Calculated properties

1. ThCr2Si2-type BaRu2As2 (I4/mmm): optB86b-vdW average DOS within approximately ±0.2 eV of the Fermi level 0.363 states/eV per atom
2. GeSi6C (R3m, rhombohedral): PBEsol (remark: without LO-TO splitting) highest phonon wavenumber at q = 0 (without LO–TO splitting) 734 1/cm